PBEsol on HSE06 geometries predicts that the Mg(Si)–P(C) complex in 4H-SiC (space group P63mc, No. 186) (4H, charge +1, S = 1, quasi-cubic C and Si sites, approx. Cs symmetry) has a net spin on all the C atoms of 1.66 electrons, a net spin on all the Mg atoms of 0.08 electrons, a net spin on all the P atoms of 0.10 electrons and a net spin on all the Si atoms of 0.17 electrons.